First-principles data

methylated a-SiO2 (SiOCH model) with 2.8 Si-CH3 and 1.4 OH per nm², reaction O-H* + Ru(dmbd)(CO)3 → O-Ru(CO)3(dmbd·H)* (Ru(dmbd)(CO)3 = tricarbonyl(2,3-dimethylbutadiene)ruthenium) at a full inhibitor layer of (dimethylamino)trimethylsilane (bound by SiMe3(NMe2) + H* → SiC3H9* + C2H7N; 0.7 per nm²), 1.45 nm² cell; rev-vdW-DF2//r2SCAN+rVV10 (remark: not checked against measurements; an unconfirmed saddle; one patch of a glass that a learned potential made; the slab may have a lower form); E_TS − E(separated reactants) 1.32 eV; surface reaction barrier starting from the adsorbed state 1.79 eV; transition-state energy difference between the inhibited and uninhibited surfaces (inhibited − uninhibited, each at its best site) 0.72 eV